Within SCAN, CuAu-ordered AlGaN2 (under biaxial strain of +2% in the (001) plane) is found to have a volume of 11.2 Å³ per atom. Within DFT-PBEsol, Ni3PtGeSi3 (space group Pm) (-3% uniaxial strain parallel to [100]) is found to have a volume of 12.8 Å³ per atom.